When HgZn3SeTe3 (space group Pmm2) is calculated with DFT-LDA, the energy of formation is -0.39 eV per atom.
When Nb3Au2 (space group I4/mmm) (ε_[100] = +3%, uniaxial) is calculated with HSE06 hybrid DFT, the calculated band gap is 0.00 eV.
We ran MS2 on Ga3B2NAs4 (space group R3m) and found that its calculated band gap is 0.00 eV.
We ran PET-OMat-S (machine-learned potential) on KLi2BP2 (space group I4/mmm) and found that its bulk modulus is 29 GPa.
We ran HSE06 hybrid DFT on Cd3Al2O6 (space group I4/mmm) (under 6 GPa) and found that its volume is 10.9 Å³ per atom.
We ran DFT (PBEsol) on SrCaSSe (space group R3m) and found that its lowest optical phonon at the zone centre (negative if imaginary) is 120.6 cm⁻¹, its mean lattice thermal conductivity at 300 K is 6.400 W/(m K), its lattice thermal conductivity across the c axis at 300 K is 6.541 W/(m K), its lattice thermal conductivity along the c axis at 300 K is 6.117 W/(m K) and its mean lattice thermal conductivity at 300 K with a single isotope of each element is 6.572 W/(m K).
We ran PBEsol+DMFT on VMo (space group Fd-3m) and found that its calculated band gap is 0.00 eV.
We ran DFT (PBEsol) on Cs2PtH6 (space group Fm-3m) and found that its bulk modulus is 14 GPa.
When Hf3ZrC2N2 (space group Cmmm) is calculated with r2SCAN meta-GGA, the volume is 12.2 Å³ per atom.
We ran DFT (PBEsol) on In2Ga2As3Sb (space group P3m1) (under 1.5 GPa) (remark: without LO-TO splitting) and found that its top optical phonon is 251 cm⁻¹.
We ran DFT (PBEsol) on ZnSc2SnN4 (space group I-4) and found that its calculated smallest direct gap is 2.565 eV.
We ran HSE06 hybrid DFT on InGaPSb (space group P3m1) and found that its calculated smallest direct gap is 0.579 eV.
We ran r2SCAN meta-GGA on CaBeGe (space group F-43m) and found that its hole mass (harmonic mean over directions) is 0.360 m_e.
When Hg2SSe (space group P-4m2) is calculated with AM05, the highest zone-centre vibration of the computed cell is 252.9 cm⁻¹.
We ran HSE06 hybrid DFT on Pt3Ag2Cu (space group P-3m1) and found that its calculated band gap is 0.00 eV.
We ran DFT (PBEsol) on Ag5Cu3 (space group P4/mmm) and found that its density of states within about 0.2 eV of the Fermi level is 0.279 states/eV per atom, its shear modulus (Hill average) is 34.54 GPa, its Young's modulus (Hill average) is 95.35 GPa, its elastic constant C11 is 180.6 GPa, its elastic constant C12 is 97.01 GPa and its elastic constant C13 is 124.1 GPa.
When Cu4SnAs10 (space group R3m) is calculated with r2SCAN meta-GGA, the density is 5.586 g/cm³, the mean distance to the nearest neighbour is 2.376 Å, the lattice constant a is 7.797 Å, the lattice constant c is 19.01 Å and the mean distance from the As site to its first shell of neighbours is 2.396 Å.
When Hg4S3Se (space group P3m1) is calculated with r2SCAN meta-GGA (remark: without LO-TO splitting), the top optical phonon is 274 cm⁻¹.
When V2B3 (space group Cmcm) (-1% equibiaxial strain in (001)) is calculated with r2SCAN meta-GGA, the density of states within about 0.2 eV of the Fermi level is 0.370 states/eV per atom, the energy relative to the unstrained cell is 3.637 meV/atom and the mean in-plane stress, positive in tension is -7.286 GPa.
We ran DFT-LDA on In4Se3S (space group R3m) and found that its lowest optical phonon at the zone centre (negative if imaginary) is 19.94 cm⁻¹.
We ran HSE06 hybrid DFT on WSi2C3 (space group Imm2) (ε_[001] = +1.5%, uniaxial) and found that its density of states within about 0.2 eV of the Fermi level is 0.219 states/eV per atom, its energy relative to the unstrained cell is 2.056 meV/atom and its uniaxial stress, positive in tension is 3.948 GPa.
When Ba2Sn3PbO6 (space group P1) is calculated with DFT (PBEsol), the transverse speed of sound in a polycrystal is 1.695 km/s and the elastic Debye temperature is 205.5 K.
We ran PBEsol+DMFT on Mo2P3 (space group P-6m2) (+1.5% equibiaxial strain in (0001)) and found that its largest lasting moment of a d shell in the paramagnet is 0.000 μB, its largest instantaneous moment of a d shell is 1.734 μB and its mass enhancement of the quasiparticles is 1.093.
We ran r2SCAN meta-GGA on BaMg2SeS2 (space group Immm) and found that its static permittivity is 14.4.
When C2H3CuClN (space group P21/m) is calculated with r2SCAN meta-GGA, the calculated smallest direct gap is 2.931 eV.
We ran PET-MAD-S 1.6 (machine-learned potential) on TiRuAl2 (space group F-43m) and found that its volume is 14.4 Å³ per atom.
We ran HSE06 hybrid DFT on Ti2RuZn (space group P4/mmm) (ε_[001] = +2%, uniaxial) and found that its density of states within about 0.2 eV of the Fermi level is 0.258 states/eV per atom, its mean Fermi velocity is 3.402 10⁵ m/s, its energy relative to the unstrained cell is 2.621 meV/atom and its uniaxial stress, positive in tension is 2.798 GPa.
We ran DFT (PBEsol) on Lu2Mn3NiSn4 (space group C222) and found that its mean distance to the nearest neighbour is 2.667 Å, its lattice constant a is 5.736 Å, its lattice constant b is 11.74 Å, its lattice constant c is 5.734 Å and its mean distance from the Sn site to its 5 nearest neighbours is 2.595 Å.
When Ti6Mn3TlIn2 (space group Cmmm) is calculated with WC, the density of states within about 0.4 eV of the Fermi level is 0.631 states/eV per atom.
When GaBP2 (space group P3m1) (+2% [1-100] uniaxial strain, lateral dimensions fixed) is calculated with DFT (PBEsol), the calculated band gap is 0.19 eV.
When Pb2Ge2STe3 (space group R3m) is calculated with PET-OMat-S (machine-learned potential) (remark: without LO-TO splitting), the top optical phonon is 203 cm⁻¹.
When ZrPtSi2 (space group R-3m) is calculated with MS2, the calculated band gap is 0.00 eV.